Computed values

Nb2RuPtSn2 (#122) / r2SCAN meta-GGA / Nb phonon band center 187 cm-1 / Ru phonon band center 195 cm-1 / Pt phonon band center 130 cm-1 / Sn phonon band center 155 cm-1
Sr3Al2P4 (#15) / r2SCAN meta-GGA / Sr phonon band center 110 cm-1 / Al phonon band center 291 cm-1 / P phonon band center 248 cm-1
ZrP2O6F2 (#164) / r2SCAN+rVV10 / Zr phonon band center 234 cm-1 / P phonon band center 665 cm-1 / O phonon band center 503 cm-1 / F phonon band center 375 cm-1
Ba3InRuIrO9 (#186) / r2SCAN meta-GGA / Ba phonon band center 95 cm-1 / In phonon band center 187 cm-1 / Ru phonon band center 262 cm-1 / Ir phonon band center 189 cm-1 / O phonon band center 373 cm-1
FrY3F10 (#225) / r2SCAN meta-GGA / Fr phonon band center 72 cm-1 / Y phonon band center 197 cm-1 / F phonon band center 276 cm-1
K2MgSn2S6 (#12) / r2SCAN+rVV10 / K phonon band center 118 cm-1 / Mg phonon band center 223 cm-1 / Sn phonon band center 139 cm-1 / S phonon band center 235 cm-1
Er2B2O5Cl2 (#55) / r2SCAN meta-GGA / Er phonon band center 133 cm-1 / B phonon band center 905 cm-1 / O phonon band center 511 cm-1 / Cl phonon band center 138 cm-1
CdAl4As4Se (#160) / r2SCAN meta-GGA / Cd phonon band center 103 cm-1 / Al phonon band center 302 cm-1 / As phonon band center 173 cm-1 / Se phonon band center 154 cm-1
MgZn4Te5 (#156) / r2SCAN+rVV10 / Mg phonon band center 247 cm-1 / Zn phonon band center 138 cm-1 / Te phonon band center 110 cm-1
Sc2TeSe2 (Immm) / r2SCAN+rVV10 / Sc phonon band center 193 cm-1 / Te phonon band center 94 cm-1 / Se phonon band center 143 cm-1
Cr(N2H5)2(SO4)2 (#2) / r2SCAN+rVV10 / Cr phonon band center 223 cm-1 / N phonon band center 707 cm-1 / H phonon band center 1800 cm-1 / S phonon band center 670 cm-1 / O phonon band center 494 cm-1
Zr3Ni4Bi4 (#121) / r2SCAN meta-GGA / Zr phonon band center 171 cm-1 / Ni phonon band center 188 cm-1 / Bi phonon band center 103 cm-1
AlSiP3 (#62) / r2SCAN meta-GGA / Al phonon band center 256 cm-1 / Si phonon band center 355 cm-1 / P phonon band center 310 cm-1
MgFe3Cr8O16 (#115) / r2SCAN+U / Mg phonon band center 348 cm-1 / Fe phonon band center 191 cm-1 / Cr phonon band center 322 cm-1 / O phonon band center 483 cm-1
SrCl2·2H2O (C2/c) / r2SCAN+rVV10 / Sr phonon band center 114 cm-1 / O phonon band center 390 cm-1 / H phonon band center 1646 cm-1 / Cl phonon band center 148 cm-1
spinel MgSc2Se4 (Fd-3m) / r2SCAN meta-GGA / Mg phonon band center 237 cm-1 / Sc phonon band center 196 cm-1 / Se phonon band center 139 cm-1
orthorhombic Pb2Sb2O7 (#46) / r2SCAN meta-GGA / Pb phonon band center 76 cm-1 / Sb phonon band center 233 cm-1 / O phonon band center 411 cm-1
CuNb2O6 (#5) / r2SCAN meta-GGA / Cu phonon band center 198 cm-1 / Nb phonon band center 237 cm-1 / O phonon band center 428 cm-1
Er3O2F5 (#62) / r2SCAN meta-GGA / Er phonon band center 150 cm-1 / O phonon band center 467 cm-1 / F phonon band center 291 cm-1
YNbRh2Bi2 (#31) / r2SCAN meta-GGA / Y phonon band center 158 cm-1 / Nb phonon band center 171 cm-1 / Rh phonon band center 156 cm-1 / Bi phonon band center 106 cm-1
Ni(SCN)2 (#12) / r2SCAN+rVV10 / Ni phonon band center 182 cm-1 / C phonon band center 755 cm-1 / N phonon band center 601 cm-1 / S phonon band center 272 cm-1
NdS2 (#14) / r2SCAN meta-GGA / Nd phonon band center 111 cm-1 / S phonon band center 233 cm-1
Co2TeO3 (#15) / r2SCAN+U / Co phonon band center 191 cm-1 / Te phonon band center 133 cm-1 / O phonon band center 412 cm-1
TlSrF5 (#15) / r2SCAN meta-GGA / Tl phonon band center 125 cm-1 / Sr phonon band center 131 cm-1 / F phonon band center 267 cm-1